DFT results

At the r2SCAN+rVV10 level, tetragonal (P42/nmc) Hf0.5Zr0.5O2 co-doped with 6.25 at.% Ga and 6.25 at.% P (cation basis) (fully relaxed Hf14Zr14Ga2P2O64 supercell, one special quasi-random structure) (remark: the tetragonal cell is distorted, and is tetragonal only on average) shows an effective coordination number of P of 4.0, a mean bond length of P of 1.560 Å, an effective coordination number of O of 3.0 and a mean bond length of O of 2.043 Å.